## Si vacancy near the interface of HfO2/SiO2 on Si0.75Ge0.25(001) strained to Si, 1.7 Å into the Si0.75Ge0.25 from interface 1, the upper (001) face of Si0.75Ge0.25 against SiO2, at a site bonded to 1 Ge + 3 Si
DFT-HSE06 results
remark: one site in one model; shallow levels aren't counted; a nearby site is lower; a lower state of another sort isn't counted; includes a wider rearrangement of the stack
stable charge with the Fermi level at the VBM of Si0.75Ge0.25: 0.00 e
stable charge with the Fermi level at the CBM of Si0.75Ge0.25: -4 e